GGA-PBEsol run on ordered Sn0.5Ge0.5 (space group Pmma) finished: density of states within about 0.2 eV of the Fermi level = 0.099 states/eV per atom
PET-OMAD-S (machine-learned potential) run on Zr2InZn (space group P4/mmm) finished: bulk modulus = 100 GPa